- AgPtMg₂ (P4/mmm): DFT-HSE06 E_form -0.60 eV per atom
- AlCd₂LiS₄ (I4̄2m): DFT-r2SCAN E_form -1.16 eV per atom